Relaxed structures from a DFT study of an adlayer of OH on Al-terminated Ni2Al3(10-11)

They can include metastable forms and reference structures, such as a clean host or a free molecule. Learned potentials proposed many of the starting structures, and made any amorphous part.

A slab (Al60H12Ni30O12), relaxed in rev-vdW-DF2 with the first 50 atoms held:
114
Lattice="11.7163 0 0 -5.5533 10.3166 0 0 0 25" pbc="T T F"
Al 5.361 1.13 6
Al 1.908 3.193 6
Al -1.546 5.256 6
Al 6.716 7.32 6
Al 3.262 9.383 6
Al 2.685 0.572 6.107
Al 8.154 1.882 6.054
Al -0.769 2.635 6.107
Al 4.7 3.946 6.054
Al 7.493 4.698 6.107
Al 1.246 6.009 6.054
Al 4.039 6.762 6.107
Al -2.208 8.072 6.054
Al 0.585 8.825 6.107
Al 6.055 10.136 6.054
Ni 9.837 0.777 7.418
Ni 6.383 2.841 7.418
Ni 2.929 4.904 7.418
Ni -0.524 6.967 7.418
Ni -3.978 9.031 7.418
Ni 7.162 0.221 7.528
Ni 3.708 2.284 7.528
Ni 0.254 4.348 7.528
Ni -3.2 6.411 7.528
Ni 5.063 8.474 7.528
Al 2.598 0.427 8.839
Al -0.856 2.49 8.839
Al 7.407 4.553 8.839
Al 3.953 6.617 8.839
Al 0.499 8.68 8.839
Al 5.391 1.179 8.892
Al 8.184 1.932 8.946
Al 1.937 3.243 8.892
Al 4.73 3.995 8.946
Al -1.517 5.306 8.892
Al 1.276 6.059 8.946
Al 6.746 7.369 8.892
Al -2.178 8.122 8.946
Al 3.292 9.433 8.892
Al 6.085 10.185 8.946
Ni 7.074 0.074 10.257
Ni 3.62 2.138 10.257
Ni 0.166 4.201 10.257
Ni -3.287 6.264 10.257
Ni 4.975 8.328 10.257
Ni 0.945 1.582 10.366
Ni 9.207 3.645 10.366
Ni 5.753 5.708 10.366
Ni 2.299 7.771 10.366
Ni -1.155 9.835 10.366
Al -1.483 5.406 11.626
Al -2.275 8.004 11.647
Al 2.601 0.444 11.708
Al 8.119 1.782 11.697
Al -0.819 2.526 11.732
Al 2.006 3.323 11.679
Al 4.672 3.836 11.707
Al 1.194 5.938 11.69
Al 6.777 7.432 11.677
Al 0.532 8.745 11.738
Al 6.001 10.055 11.669
Al 5.429 1.238 11.771
Al 7.44 4.598 11.78
Al 3.978 6.673 11.752
Al 3.334 9.494 11.777
Ni 9.151 3.484 13.131
Ni 5.639 5.542 13.134
Ni -0.494 7.073 13.146
Ni -1.257 9.719 13.135
Ni 9.936 0.841 13.231
Ni 0.887 1.445 13.177
Ni 2.976 5.024 13.248
Ni 2.208 7.677 13.175
Ni 6.46 2.897 13.278
Ni -3.954 9.03 13.252
Al -1.246 5.114 14.173
Al 1.636 3.419 14.259
Al 6.836 7.17 14.297
Al 2.611 0.458 14.507
Al 5.355 1.143 14.502
Al -2.193 7.986 14.51
Al 3.322 9.383 14.507
Al 1.191 6.03 14.629
Al 6.061 10.057 14.566
Al 8.133 1.832 14.692
Al -0.831 2.502 14.652
Al 4.631 3.906 14.695
Al 4.084 6.59 14.707
Al 0.539 8.62 14.682
Al 7.58 4.448 14.752
O 7.582 6.083 15.642
O 4.477 2.338 15.675
O 4.125 8.151 15.694
O 8.256 0.31 15.764
O 0.226 10.099 15.864
O 4.486 5.264 16.031
O 0.86 7.278 16.047
O 7.975 3.154 16.067
H 3.733 1.956 16.221
H -3.384 6.483 16.169
H 7.467 0.112 16.322
O 2.746 0.498 16.311
O -2.117 7.757 16.309
H 4.846 8.555 16.257
H -0.58 9.966 16.409
O 6.048 9.952 16.368
O -1.064 2.433 16.45
H 8.833 3.167 16.562
H 0.039 7.126 16.566
H 1.861 0.35 16.711
H 11.114 0.401 16.746
H -2.53 8.493 16.803
H 3.989 5.142 16.86
H -0.437 2.981 16.952

A slab (Al60H15Ni30O15), relaxed in rev-vdW-DF2 with the first 50 atoms held:
120
Lattice="11.7163 0 0 -5.5533 10.3166 0 0 0 25" pbc="T T F"
Al 5.361 1.13 6
Al 1.908 3.193 6
Al -1.546 5.256 6
Al 6.716 7.32 6
Al 3.262 9.383 6
Al 2.685 0.572 6.107
Al 8.154 1.882 6.054
Al -0.769 2.635 6.107
Al 4.7 3.946 6.054
Al 7.493 4.698 6.107
Al 1.246 6.009 6.054
Al 4.039 6.762 6.107
Al -2.208 8.072 6.054
Al 0.585 8.825 6.107
Al 6.055 10.136 6.054
Ni 9.837 0.777 7.418
Ni 6.383 2.841 7.418
Ni 2.929 4.904 7.418
Ni -0.524 6.967 7.418
Ni -3.978 9.031 7.418
Ni 7.162 0.221 7.528
Ni 3.708 2.284 7.528
Ni 0.254 4.348 7.528
Ni -3.2 6.411 7.528
Ni 5.063 8.474 7.528
Al 2.598 0.427 8.839
Al -0.856 2.49 8.839
Al 7.407 4.553 8.839
Al 3.953 6.617 8.839
Al 0.499 8.68 8.839
Al 5.391 1.179 8.892
Al 8.184 1.932 8.946
Al 1.937 3.243 8.892
Al 4.73 3.995 8.946
Al -1.517 5.306 8.892
Al 1.276 6.059 8.946
Al 6.746 7.369 8.892
Al -2.178 8.122 8.946
Al 3.292 9.433 8.892
Al 6.085 10.185 8.946
Ni 7.074 0.074 10.257
Ni 3.62 2.138 10.257
Ni 0.166 4.201 10.257
Ni -3.287 6.264 10.257
Ni 4.975 8.328 10.257
Ni 0.945 1.582 10.366
Ni 9.207 3.645 10.366
Ni 5.753 5.708 10.366
Ni 2.299 7.771 10.366
Ni -1.155 9.835 10.366
Al 6.015 10.043 11.648
Al 8.107 1.78 11.689
Al -0.844 2.491 11.679
Al 4.667 3.836 11.679
Al -1.467 5.386 11.687
Al 1.208 5.918 11.695
Al 3.962 6.657 11.725
Al 6.801 7.444 11.663
Al -2.253 8.003 11.667
Al 0.492 8.728 11.749
Al 3.323 9.483 11.747
Al 2.624 0.48 11.762
Al 5.424 1.227 11.781
Al 1.974 3.304 11.759
Al 7.449 4.598 11.751
Ni 0.853 1.443 13.103
Ni 9.176 3.504 13.142
Ni 5.66 5.571 13.063
Ni 2.189 7.696 13.123
Ni 9.904 0.796 13.159
Ni 6.478 2.896 13.223
Ni 3.014 4.993 13.212
Ni -0.491 7.015 13.219
Ni -1.294 9.745 13.195
Ni -3.913 9.083 13.286
Al 6.798 7.223 14.262
Al 1.837 3.307 14.444
Al -1.477 5.203 14.377
Al 5.375 1.174 14.511
Al -0.83 2.412 14.493
Al -2.197 7.949 14.534
Al 3.275 9.415 14.483
Al 6.033 10.02 14.51
Al 8.158 1.923 14.721
Al 4.669 3.983 14.662
Al 7.459 4.516 14.668
Al 1.277 6.107 14.656
Al 4.072 6.611 14.653
Al 0.498 8.658 14.689
Al 2.579 0.401 14.838
O 1.06 4.567 15.609
O 4.681 2.45 15.708
O 7.369 6.106 15.652
O 4.01 8.154 15.692
O 8.267 0.381 15.757
O 2.161 2.057 15.816
O 0.258 10.141 15.85
O 7.896 3.284 16.047
O 4.441 5.316 16.022
O 0.958 7.375 16.044
H 0.208 4.539 16.13
H 3.852 2.294 16.225
O -1.483 4.963 16.2
H 8.141 6.552 16.161
H 4.773 8.597 16.194
H 7.436 0.194 16.266
H 1.268 2.023 16.265
O -0.565 2.282 16.28
O -2.339 7.508 16.296
O 5.957 9.792 16.299
H -0.628 10.064 16.333
H 8.678 3.638 16.53
O -2.315 10.128 16.48
H 5.181 5.502 16.634
H -1.541 5.847 16.635
H 11.131 0.27 16.732
H 1.669 7.579 16.68
H -0.925 3.01 16.818
H -2.468 8.366 16.768
H 2.841 0.267 17.241

A slab (Al60H15Ni30O15), relaxed in rev-vdW-DF2 with the first 50 atoms held:
120
Lattice="11.7163 0 0 -5.5533 10.3166 0 0 0 25" pbc="T T F"
Al 5.361 1.13 6
Al 1.908 3.193 6
Al -1.546 5.256 6
Al 6.716 7.32 6
Al 3.262 9.383 6
Al 2.685 0.572 6.107
Al 8.154 1.882 6.054
Al -0.769 2.635 6.107
Al 4.7 3.946 6.054
Al 7.493 4.698 6.107
Al 1.246 6.009 6.054
Al 4.039 6.762 6.107
Al -2.208 8.072 6.054
Al 0.585 8.825 6.107
Al 6.055 10.136 6.054
Ni 9.837 0.777 7.418
Ni 6.383 2.841 7.418
Ni 2.929 4.904 7.418
Ni -0.524 6.967 7.418
Ni -3.978 9.031 7.418
Ni 7.162 0.221 7.528
Ni 3.708 2.284 7.528
Ni 0.254 4.348 7.528
Ni -3.2 6.411 7.528
Ni 5.063 8.474 7.528
Al 2.598 0.427 8.839
Al -0.856 2.49 8.839
Al 7.407 4.553 8.839
Al 3.953 6.617 8.839
Al 0.499 8.68 8.839
Al 5.391 1.179 8.892
Al 8.184 1.932 8.946
Al 1.937 3.243 8.892
Al 4.73 3.995 8.946
Al -1.517 5.306 8.892
Al 1.276 6.059 8.946
Al 6.746 7.369 8.892
Al -2.178 8.122 8.946
Al 3.292 9.433 8.892
Al 6.085 10.185 8.946
Ni 7.074 0.074 10.257
Ni 3.62 2.138 10.257
Ni 0.166 4.201 10.257
Ni -3.287 6.264 10.257
Ni 4.975 8.328 10.257
Ni 0.945 1.582 10.366
Ni 9.207 3.645 10.366
Ni 5.753 5.708 10.366
Ni 2.299 7.771 10.366
Ni -1.155 9.835 10.366
Al 8.108 1.824 11.642
Al -2.272 7.997 11.648
Al 3.33 9.512 11.635
Al 2.606 0.451 11.711
Al 5.46 1.274 11.695
Al -0.836 2.483 11.697
Al 2.001 3.313 11.729
Al 4.684 3.864 11.707
Al -1.479 5.359 11.745
Al 1.184 5.89 11.73
Al 6.763 7.423 11.728
Al 0.495 8.688 11.674
Al 6.025 10.033 11.673
Al 7.463 4.662 11.836
Al 3.95 6.66 11.752
Ni 9.191 3.463 13.114
Ni -0.524 7.074 13.138
Ni 2.149 7.597 13.139
Ni -1.231 9.76 13.141
Ni 9.884 0.762 13.224
Ni 0.897 1.479 13.21
Ni 6.509 2.964 13.214
Ni 5.617 5.639 13.15
Ni 3.013 4.933 13.255
Ni -3.945 9.038 13.252
Al 3.409 9.237 14.212
Al 5.304 1.272 14.317
Al 1.935 3.251 14.447
Al 6.75 7.251 14.416
Al 8.072 1.622 14.472
Al -0.888 2.471 14.527
Al -1.534 5.258 14.459
Al -2.171 8.022 14.531
Al 0.576 8.881 14.464
Al 2.618 0.384 14.554
Al 6.101 10.104 14.566
Al 4.826 3.952 14.725
Al 3.859 6.609 14.703
Al 1.165 6.376 15.017
Al 7.511 4.064 15.159
O 6.692 0.279 15.332
O 4.41 2.292 15.56
O 4.09 8.269 15.606
O -0.098 5.223 15.666
O 8.763 5.294 15.687
O 8.092 2.53 16.106
H 0.267 4.433 16.142
O 5.982 4.462 16.15
O 0.642 7.922 16.054
H 4.832 8.681 16.145
H 3.751 1.879 16.195
O 1.678 3.314 16.246
O 2.683 6.097 16.158
O 6.614 7.042 16.2
H 6.716 0.313 16.313
O 2.792 0.434 16.347
O -0.96 2.398 16.327
H -3.094 6.052 16.3
O -2.031 7.942 16.328
H 6.036 5.418 16.431
H -0.293 7.845 16.42
O 5.99 9.933 16.364
H 8.996 2.583 16.52
H 11.092 0.413 16.72
H 2.213 4.018 16.662
H -2.321 8.795 16.721
H 1.932 0.514 16.801
H -0.111 2.608 16.767
H 6.823 7.813 16.759
H 2.668 6.751 16.887

A slab (Al60H15Ni30O15), relaxed in rev-vdW-DF2 with the first 50 atoms held:
120
Lattice="11.7163 0 0 -5.5533 10.3166 0 0 0 25" pbc="T T F"
Al 5.361 1.13 6
Al 1.908 3.193 6
Al -1.546 5.256 6
Al 6.716 7.32 6
Al 3.262 9.383 6
Al 2.685 0.572 6.107
Al 8.154 1.882 6.054
Al -0.769 2.635 6.107
Al 4.7 3.946 6.054
Al 7.493 4.698 6.107
Al 1.246 6.009 6.054
Al 4.039 6.762 6.107
Al -2.208 8.072 6.054
Al 0.585 8.825 6.107
Al 6.055 10.136 6.054
Ni 9.837 0.777 7.418
Ni 6.383 2.841 7.418
Ni 2.929 4.904 7.418
Ni -0.524 6.967 7.418
Ni -3.978 9.031 7.418
Ni 7.162 0.221 7.528
Ni 3.708 2.284 7.528
Ni 0.254 4.348 7.528
Ni -3.2 6.411 7.528
Ni 5.063 8.474 7.528
Al 2.598 0.427 8.839
Al -0.856 2.49 8.839
Al 7.407 4.553 8.839
Al 3.953 6.617 8.839
Al 0.499 8.68 8.839
Al 5.391 1.179 8.892
Al 8.184 1.932 8.946
Al 1.937 3.243 8.892
Al 4.73 3.995 8.946
Al -1.517 5.306 8.892
Al 1.276 6.059 8.946
Al 6.746 7.369 8.892
Al -2.178 8.122 8.946
Al 3.292 9.433 8.892
Al 6.085 10.185 8.946
Ni 7.074 0.074 10.257
Ni 3.62 2.138 10.257
Ni 0.166 4.201 10.257
Ni -3.287 6.264 10.257
Ni 4.975 8.328 10.257
Ni 0.945 1.582 10.366
Ni 9.207 3.645 10.366
Ni 5.753 5.708 10.366
Ni 2.299 7.771 10.366
Ni -1.155 9.835 10.366
Al 8.121 1.81 11.638
Al -2.264 7.989 11.647
Al 2.612 0.453 11.718
Al 5.448 1.251 11.733
Al -0.823 2.507 11.696
Al 1.99 3.317 11.745
Al 4.682 3.855 11.709
Al 1.169 5.906 11.724
Al 3.929 6.661 11.72
Al 6.769 7.428 11.714
Al 0.504 8.722 11.718
Al 3.347 9.477 11.682
Al 6.034 10.033 11.662
Al 7.468 4.654 11.846
Al -1.484 5.353 11.769
Ni 9.19 3.443 13.127
Ni 5.612 5.674 13.099
Ni 2.135 7.611 13.126
Ni -1.252 9.74 13.118
Ni 9.931 0.795 13.166
Ni 0.909 1.476 13.192
Ni 6.514 2.934 13.227
Ni 2.992 4.97 13.219
Ni -0.511 7.085 13.165
Ni -3.947 9.022 13.243
Al 3.204 9.394 14.285
Al 5.303 1.243 14.395
Al 6.765 7.233 14.409
Al 2.608 0.384 14.547
Al 8.076 1.588 14.468
Al -0.864 2.46 14.541
Al 2.07 3.202 14.47
Al -1.491 5.227 14.475
Al -2.174 8.005 14.527
Al 6.066 10.066 14.516
Al 4.848 4.046 14.627
Al 3.897 6.717 14.617
Al 0.56 8.944 14.665
Al 1.243 6.308 15.001
Al 7.537 4.02 15.19
O 4.055 2.422 15.306
O 4.172 8.36 15.475
O -0.003 5.11 15.623
O 8.801 5.247 15.714
O 5.772 0.154 15.843
O 8.051 2.491 16.11
H 0.443 4.345 16.105
O 5.953 4.411 16.114
O 2.82 6.127 16.064
O 0.68 7.751 16.093
H 4.846 8.755 16.104
O 1.648 3.267 16.243
O 6.595 6.987 16.187
O -1.059 2.299 16.342
H 3.832 2.269 16.25
H -3.053 6.024 16.304
O -2.053 7.889 16.326
O 6.034 9.955 16.336
O 2.626 0.409 16.357
H 5.992 5.357 16.43
H 8.966 2.495 16.513
H -0.229 7.652 16.486
H -0.494 10.303 16.496
H 1.672 2.369 16.629
H 1.739 0.106 16.663
H 11.151 0.455 16.677
H 2.787 6.711 16.848
H 6.783 7.745 16.768
H -2.396 8.696 16.76
H -0.444 2.781 16.918

A slab (Al60H15Ni30O15), relaxed in rev-vdW-DF2 with the first 50 atoms held:
120
Lattice="11.7163 0 0 -5.5533 10.3166 0 0 0 25" pbc="T T F"
Al 5.361 1.13 6
Al 1.908 3.193 6
Al -1.546 5.256 6
Al 6.716 7.32 6
Al 3.262 9.383 6
Al 2.685 0.572 6.107
Al 8.154 1.882 6.054
Al -0.769 2.635 6.107
Al 4.7 3.946 6.054
Al 7.493 4.698 6.107
Al 1.246 6.009 6.054
Al 4.039 6.762 6.107
Al -2.208 8.072 6.054
Al 0.585 8.825 6.107
Al 6.055 10.136 6.054
Ni 9.837 0.777 7.418
Ni 6.383 2.841 7.418
Ni 2.929 4.904 7.418
Ni -0.524 6.967 7.418
Ni -3.978 9.031 7.418
Ni 7.162 0.221 7.528
Ni 3.708 2.284 7.528
Ni 0.254 4.348 7.528
Ni -3.2 6.411 7.528
Ni 5.063 8.474 7.528
Al 2.598 0.427 8.839
Al -0.856 2.49 8.839
Al 7.407 4.553 8.839
Al 3.953 6.617 8.839
Al 0.499 8.68 8.839
Al 5.391 1.179 8.892
Al 8.184 1.932 8.946
Al 1.937 3.243 8.892
Al 4.73 3.995 8.946
Al -1.517 5.306 8.892
Al 1.276 6.059 8.946
Al 6.746 7.369 8.892
Al -2.178 8.122 8.946
Al 3.292 9.433 8.892
Al 6.085 10.185 8.946
Ni 7.074 0.074 10.257
Ni 3.62 2.138 10.257
Ni 0.166 4.201 10.257
Ni -3.287 6.264 10.257
Ni 4.975 8.328 10.257
Ni 0.945 1.582 10.366
Ni 9.207 3.645 10.366
Ni 5.753 5.708 10.366
Ni 2.299 7.771 10.366
Ni -1.155 9.835 10.366
Al 8.118 1.814 11.627
Al -2.271 7.995 11.645
Al 2.616 0.459 11.725
Al 5.454 1.254 11.721
Al -0.823 2.501 11.69
Al 4.678 3.858 11.708
Al 1.172 5.904 11.726
Al 3.932 6.667 11.733
Al 6.764 7.421 11.722
Al 0.504 8.721 11.71
Al 3.346 9.479 11.674
Al 6.043 10.027 11.662
Al 1.987 3.316 11.758
Al 7.462 4.651 11.843
Al -1.483 5.355 11.76
Ni 9.19 3.445 13.113
Ni 5.61 5.664 13.112
Ni -0.522 7.092 13.145
Ni 2.126 7.613 13.135
Ni -1.247 9.741 13.121
Ni 9.94 0.777 13.159
Ni 0.916 1.475 13.207
Ni 6.508 2.939 13.238
Ni 2.996 4.963 13.227
Ni -3.951 9.017 13.245
Al 3.237 9.367 14.28
Al 5.266 1.279 14.362
Al 8.115 1.606 14.418
Al 6.755 7.227 14.42
Al -0.858 2.471 14.513
Al 2.1 3.167 14.498
Al -1.545 5.24 14.461
Al -2.177 8.002 14.533
Al 6.077 10.074 14.531
Al 2.606 0.343 14.564
Al 4.841 4.031 14.647
Al 3.864 6.684 14.648
Al 0.542 8.965 14.638
Al 1.185 6.347 14.992
Al 7.512 3.993 15.199
O 3.977 2.397 15.299
O 4.12 8.321 15.523
O -0.078 5.173 15.603
O 8.759 5.231 15.713
O 5.816 0.202 15.766
H 0.364 4.38 16.041
O 8.062 2.44 16.115
O 5.943 4.387 16.145
O 2.742 6.102 16.113
O 0.659 7.802 16.084
H 4.826 8.737 16.109
H 3.651 1.974 16.151
O 6.592 6.978 16.197
O -0.984 2.361 16.307
O 1.622 3.364 16.258
H -3.108 5.998 16.312
O -2.044 7.91 16.325
O 5.979 9.941 16.335
O 2.733 0.395 16.356
H 6.467 0.487 16.437
H 8.969 2.481 16.529
H 5.992 5.336 16.453
H -0.263 7.732 16.469
H 11.091 0.438 16.671
H 2.182 4.029 16.705
H -2.299 8.773 16.722
H 1.846 0.384 16.767
H -0.172 2.618 16.787
H 2.7 6.748 16.848
H 6.804 7.733 16.775

A slab (Al60H17Ni30O17), relaxed in rev-vdW-DF2 with the first 50 atoms held:
124
Lattice="11.7163 0 0 -5.5533 10.3166 0 0 0 25" pbc="T T F"
Al 5.361 1.13 6
Al 1.908 3.193 6
Al -1.546 5.256 6
Al 6.716 7.32 6
Al 3.262 9.383 6
Al 2.685 0.572 6.107
Al 8.154 1.882 6.054
Al -0.769 2.635 6.107
Al 4.7 3.946 6.054
Al 7.493 4.698 6.107
Al 1.246 6.009 6.054
Al 4.039 6.762 6.107
Al -2.208 8.072 6.054
Al 0.585 8.825 6.107
Al 6.055 10.136 6.054
Ni 9.837 0.777 7.418
Ni 6.383 2.841 7.418
Ni 2.929 4.904 7.418
Ni -0.524 6.967 7.418
Ni -3.978 9.031 7.418
Ni 7.162 0.221 7.528
Ni 3.708 2.284 7.528
Ni 0.254 4.348 7.528
Ni -3.2 6.411 7.528
Ni 5.063 8.474 7.528
Al 2.598 0.427 8.839
Al -0.856 2.49 8.839
Al 7.407 4.553 8.839
Al 3.953 6.617 8.839
Al 0.499 8.68 8.839
Al 5.391 1.179 8.892
Al 8.184 1.932 8.946
Al 1.937 3.243 8.892
Al 4.73 3.995 8.946
Al -1.517 5.306 8.892
Al 1.276 6.059 8.946
Al 6.746 7.369 8.892
Al -2.178 8.122 8.946
Al 3.292 9.433 8.892
Al 6.085 10.185 8.946
Ni 7.074 0.074 10.257
Ni 3.62 2.138 10.257
Ni 0.166 4.201 10.257
Ni -3.287 6.264 10.257
Ni 4.975 8.328 10.257
Ni 0.945 1.582 10.366
Ni 9.207 3.645 10.366
Ni 5.753 5.708 10.366
Ni 2.299 7.771 10.366
Ni -1.155 9.835 10.366
Al 6.031 10.053 11.647
Al 8.086 1.798 11.658
Al -0.829 2.508 11.664
Al 4.699 3.836 11.683
Al -1.476 5.36 11.733
Al 1.188 5.896 11.742
Al 3.933 6.616 11.67
Al 6.775 7.45 11.739
Al -2.279 7.999 11.674
Al 0.489 8.698 11.712
Al 3.323 9.492 11.698
Al 2.64 0.504 11.818
Al 5.431 1.219 11.77
Al 1.991 3.299 11.763
Al 7.463 4.618 11.793
Ni 9.86 0.855 13.091
Ni 0.831 1.447 13.115
Ni 9.178 3.469 13.107
Ni 5.681 5.613 13.105
Ni 2.139 7.648 13.147
Ni -1.225 9.71 13.092
Ni 6.482 2.897 13.21
Ni 3.05 4.984 13.209
Ni -0.525 7.02 13.191
Ni -3.891 9.136 13.364
Al 3.195 9.467 14.338
Al 5.309 1.17 14.437
Al -1.676 5.268 14.419
Al 4.12 6.883 14.407
Al 6.934 7.185 14.397
Al 5.814 9.858 14.429
Al -0.852 2.431 14.469
Al 1.798 3.345 14.457
Al 4.662 3.97 14.623
Al -2.143 8.073 14.551
Al 0.491 8.69 14.63
Al 8.174 1.861 14.665
Al 7.261 4.339 14.866
Al 1.623 6.227 15.037
O 4.641 8.55 15.027
O 8.214 5.915 15.188
Al 2.028 0.327 15.301
O 4.514 2.378 15.597
O 1.064 4.619 15.624
O 8.234 0.304 15.71
O 0.203 10.203 15.791
O 2.035 2.141 15.935
H -3.189 6.365 16.035
O 3.256 6.431 16.028
H 3.661 2.229 16.081
O 7.996 3.116 16.106
H 0.139 4.649 16.05
O 5.782 4.66 16.095
O 0.779 7.516 16.119
O -5.182 10.231 16.125
H 7.389 0.136 16.204
O -0.631 2.34 16.286
O -1.356 4.924 16.257
H -0.663 10.129 16.301
H 1.167 2.293 16.403
O 6.438 7.231 16.389
O -2.031 7.609 16.353
H 8.819 3.436 16.531
H 6.006 6.336 16.539
H -0.125 7.378 16.495
H 5.757 7.939 16.48
H -0.106 0.672 16.552
H 3.179 7.115 16.719
O -2.348 10.19 16.651
H -0.93 3.136 16.767
H 5.822 4.017 16.83
H -1.458 5.753 16.769
H -2.288 8.417 16.861
H 2.999 0.351 17.473

A slab (Al60H17Ni30O17), relaxed in rev-vdW-DF2 with the first 50 atoms held:
124
Lattice="11.7163 0 0 -5.5533 10.3166 0 0 0 25" pbc="T T F"
Al 5.361 1.13 6
Al 1.908 3.193 6
Al -1.546 5.256 6
Al 6.716 7.32 6
Al 3.262 9.383 6
Al 2.685 0.572 6.107
Al 8.154 1.882 6.054
Al -0.769 2.635 6.107
Al 4.7 3.946 6.054
Al 7.493 4.698 6.107
Al 1.246 6.009 6.054
Al 4.039 6.762 6.107
Al -2.208 8.072 6.054
Al 0.585 8.825 6.107
Al 6.055 10.136 6.054
Ni 9.837 0.777 7.418
Ni 6.383 2.841 7.418
Ni 2.929 4.904 7.418
Ni -0.524 6.967 7.418
Ni -3.978 9.031 7.418
Ni 7.162 0.221 7.528
Ni 3.708 2.284 7.528
Ni 0.254 4.348 7.528
Ni -3.2 6.411 7.528
Ni 5.063 8.474 7.528
Al 2.598 0.427 8.839
Al -0.856 2.49 8.839
Al 7.407 4.553 8.839
Al 3.953 6.617 8.839
Al 0.499 8.68 8.839
Al 5.391 1.179 8.892
Al 8.184 1.932 8.946
Al 1.937 3.243 8.892
Al 4.73 3.995 8.946
Al -1.517 5.306 8.892
Al 1.276 6.059 8.946
Al 6.746 7.369 8.892
Al -2.178 8.122 8.946
Al 3.292 9.433 8.892
Al 6.085 10.185 8.946
Ni 7.074 0.074 10.257
Ni 3.62 2.138 10.257
Ni 0.166 4.201 10.257
Ni -3.287 6.264 10.257
Ni 4.975 8.328 10.257
Ni 0.945 1.582 10.366
Ni 9.207 3.645 10.366
Ni 5.753 5.708 10.366
Ni 2.299 7.771 10.366
Ni -1.155 9.835 10.366
Al 6.028 10.037 11.633
Al 8.104 1.772 11.659
Al -0.843 2.49 11.651
Al 2.01 3.322 11.749
Al 4.703 3.866 11.665
Al -1.471 5.35 11.732
Al 1.201 5.904 11.746
Al 6.777 7.441 11.716
Al -2.273 8.001 11.661
Al 0.486 8.717 11.733
Al 3.309 9.476 11.724
Al 2.626 0.491 11.75
Al 5.422 1.232 11.757
Al 7.451 4.618 11.802
Al 3.972 6.706 11.802
Ni 9.905 0.796 13.111
Ni 0.853 1.48 13.068
Ni 9.175 3.445 13.097
Ni 5.674 5.634 13.131
Ni 2.103 7.651 13.127
Ni -1.289 9.761 13.146
Ni 6.487 2.861 13.197
Ni 3.084 5.019 13.249
Ni -0.557 7.027 13.166
Ni -3.886 9.106 13.285
Al 7.007 7.204 14.334
Al -0.849 2.451 14.449
Al 1.794 3.361 14.418
Al -1.692 5.254 14.418
Al 3.227 9.384 14.373
Al 6.031 10.07 14.446
Al 5.39 1.109 14.463
Al 4.628 3.793 14.489
Al -2.117 8.037 14.566
Al 8.181 1.899 14.674
Al 0.533 8.587 14.664
Al 2.556 0.43 14.809
Al 7.188 4.369 14.834
O 8.235 5.875 15.146
Al 1.839 6.151 15.078
Al 4.702 6.527 15.349
O 1.024 4.602 15.546
O 4.595 2.32 15.642
O 4.108 8.324 15.55
O 8.264 0.352 15.675
O 2.106 2.08 15.781
O 0.264 10.111 15.803
O 5.594 4.744 15.941
H 0.119 4.655 16.011
H -3.261 6.314 16.022
H 3.75 2.176 16.137
O 7.93 3.187 16.095
O 6.313 7.232 16.103
O 0.883 7.419 16.12
H 4.698 8.91 16.114
H 7.449 0.155 16.204
H 1.201 2.05 16.212
O -0.581 2.289 16.245
O -1.355 4.911 16.25
O 6.009 9.932 16.268
H -0.6 10.057 16.308
O 3.239 6.066 16.393
O -2.061 7.575 16.358
H 8.749 3.536 16.509
H 6.328 8.145 16.479
O -2.359 10.16 16.462
H 0.032 7.22 16.566
H 11.246 0.461 16.662
H -1.488 5.747 16.748
H -0.848 3.068 16.769
H 5.528 4.361 16.84
H -2.301 8.41 16.826
H 3.035 6.739 17.07
H 2.76 0.291 17.207
